DFT results

intermetallic CoPt4Zn (space group P4/mmm); PBEsol (remark: doubtful); magneto-crystalline anisotropy energy per atom (positive values indicate an easy axis): -0.029 meV/atom; magnetocrystalline anisotropy energy density (positive for an easy axis): -0.334 MJ/m³
Mn2AlGa (space group P4/mmm); PBEsol (remark: doubtful); magneto-crystalline anisotropy energy per atom (positive values indicate an easy axis): -0.084 meV/atom; magnetocrystalline anisotropy energy density (positive for an easy axis): -1.086 MJ/m³